Ba2Bi2O2Se3 [C2/m] | r²SCAN+rVV10 | rms atomic displacement of barium per Cartesian direction at 0 K 0.039 Å | rms atomic displacement of bismuth per Cartesian direction at 0 K 0.035 Å | rms atomic displacement of oxygen per Cartesian direction at 0 K 0.061 Å | rms atomic displacement of selenium per Cartesian direction at 0 K 0.047 Å